DFT results

Ga at the coincidence interface of Mo(110) with N-terminated TiN(111), most stable site, one solute atom per 0.98 nm², matched at 14:13 surface cells, rotated by 0.8°, TiN strained by 0.2% and -2.7% by r2SCAN (remark: an idealized interface, with no sites tried inside the TiN) -> shortest Ga-Mo distance from the solute 2.68 Å, Bader charge of the Ga solute -0.26 e, atomic volume of the Ga solute (Voronoi) 16.3 Å^3
bcc Mo bicrystal with Ga at its Σ3 (110) twist boundary, most favorable segregation site, 1 solute per 0.84 nm² by r2SCAN -> shortest Ga-Mo distance from the solute 2.70 Å, Bader charge of the Ga solute -0.26 e, atomic volume of the Ga solute (Voronoi) 15.9 Å^3